Computed values

GGA-PBEsol run on CsIrS₂ in R3m finished: elastic stiffness constant C13 = 40.74 GPa, elastic stiffness constant C33 = 109.8 GPa, elastic stiffness constant C44 = 32.03 GPa, Poisson's ratio (Voigt–Reuss–Hill average) = 0.271, longitudinal sound velocity vl (polycrystalline) = 4.239 km/s, polycrystalline transverse sound velocity = 2.376 km/s